crystal	space group	system	method	remark	RPBE energy of the O2 dissociation transition state relative to the gas-phase molecule and clean surface [eV]
NdAg6Zn6	Immm	(011) surface	RPBE	on the Zn side of (011), next to Zn, at a higher saddle than the lowest, with the bond at 1.53 Å	-1.052
AlAu3Pd4	C2/m, #12	(112) surface plane	RPBE	on (112), next to Pd, at a higher saddle than the lowest, with the bond at 1.34 Å	-0.12
Zn2Pd2Ba	I4/mmm, #139	(103) surface plane	RPBE	on (103), next to Ba and Pd, at a higher saddle than the lowest, with the bond at 1.46 Å	-1.88